Computed values

With r²SCAN, we obtain for LaRuSnH [Pnma] an E_f of -0.55 eV/atom. Calculations on a NiCu2Sn3(10-10) slab [No. 194] (slab: large) with RPBE yield a hydrogen adsorption energy calculated with the RPBE functional of -0.21 eV, a sulfur adsorption energy calculated with the RPBE functional of -0.69 eV and a ΔE_H* − ΔE_S* (RPBE) of 0.48 eV. With r²SCAN, we obtain for an YMg4Cu(110) slab [No. 65] (remark: on (110), next to Mg and Y) a DFT-r2SCAN energy of side-by-side H2 dissociation products of -0.40 eV. Calculations on Bi2Ge2S5 [No. 164] with r2SCAN+D4 yield an E_f of -0.29 eV/atom. With the study of a defect (r2SCAN, against HSE06's band edges, with one trapped carrier's self-interaction removed), we obtain for Ge_As in KTlAl2As4S10 [No. 1] a dopant formation energy ΔEf at EF = E_VBM + Eg/2 of 1.14 eV. With r²SCAN, we obtain for NiAu7In [No. 149] a rigidity modulus of 22 GPa and a Young's modulus (Y) of 63 GPa. Calculations on Ni3Al2Sb2 [No. 166] with GGA-PBEsol yield a total magnetic moment per atom of 0.00 μB per atom. Calculations on CsKNaPO4 [No. 198] with r²SCAN yield a volume per atom of 17.1 A^3/atom. With r²SCAN, we obtain for a Bi3IrO6(110) slab [No. 206] a surface energy per unit area of 0.12 J/m². With r²SCAN, we obtain for Hf4Ta8CuC10 [P2/m] an E_f of -0.73 eV/atom. Calculations on YBi3(AsO4)4 [No. 81] with DD-RSH-CAM with spin-orbit coupling yield a calculated electronic band gap of 5.06 eV. Calculations on ScHf11N12S6 [No. 157] with r²SCAN yield a density ρ of 9.22 g/cm³, a signed distance to the hull of all other phases (positive above) of 52 meV atom⁻¹, a cohesive energy of 6.94 eV/atom and a total DOS at the Fermi energy of 0.15 per eV per atom.